DFT results

crystal; symmetry; theory; volume per atom [Å^3/atom]
K4HClBr2; P2/m; LDA; 28.5
Os2O5; C2/m, No. 12; LDA; 12.5